First-principles data

PBEsol+DMFT run on Cu4S3O (space group I-42m), at 5 GPa finished: largest lasting moment of a d shell in the paramagnet = 0.026 μB, largest instantaneous moment of a d shell = 0.538 μB, mass enhancement of the quasiparticles = 1.036
PBEsol+DMFT run on NbTiMo4 (space group Cmmm) finished: largest lasting moment of a d shell in the paramagnet = 0.099 μB, largest instantaneous moment of a d shell = 1.752 μB, mass enhancement of the quasiparticles = 1.104
PBEsol+DMFT run on Ni4Sn5Ge3 (space group P-43m), +1.6% uniaxial strain along [001] finished: largest lasting moment of a d shell in the paramagnet = 0.030 μB, largest instantaneous moment of a d shell = 0.956 μB, mass enhancement of the quasiparticles = 1.135
PBEsol+DMFT run on NiAuCu2 (space group R3m) finished: largest lasting moment of a d shell in the paramagnet = 0.357 μB, largest instantaneous moment of a d shell = 1.016 μB, mass enhancement of the quasiparticles = 2.078